Computed values

wurtzite AlN (space group P6_3mc), aluminum-site zinc complexed with the nitrogen vacancy (Zn_Al–V_N), charge -2, atom: Zn with 3 N at 2.07 to 2.20 Å and 1 Al at 2.62 Å, part of the defect by HSE06 ΔSCF on r²SCAN geometries (remark: such values missed their lab check, which had only other elements) -> Zn 2p core-level shift with respect to Zn_Al in the -1 charge state -0.52 eV